Q: What does PBEsol give for the (112) surface of Ca2TcC2 (Pnma)?
A: The surface energy per unit area is 1.2 J/m^2.

Q: What does r²SCAN+rVV10 give for LiBiSe2 (P-3m1, #164)?
A: The formation enthalpy is -0.8 eV atom⁻¹.

Q: What does HSE06 give for Sb8O8BrCl3F4 (P1)?
A: The calculated band-gap energy is 4.0 eV.

Q: What does HSE06 give for ordered Ga0.2Al0.8As (R3m, #160)?
A: The calculated band-gap energy is 2.0 eV.

Task: estimate the r2SCAN result for TiW3N4(100) surface (Pm-3m, #221) (remark: perhaps lowered by a distortion).
Answer: surface energy per unit area 0.4 J/m^2

Q: What does PBEsol give for Sc6ZrTe9 (P-31m, #162)?
A: The K0 is 54 GPa.

Task: estimate the r2SCAN result for stannite-type CuZn2GaS4.
Answer: net spin moment 0.0 Bohr magnetons per atom

Task: estimate the r2SCAN result for cubic perovskite BaNbO3 (Pm-3m, #221).
Answer: shear elastic modulus 99 GPa and tensile modulus 253 GPa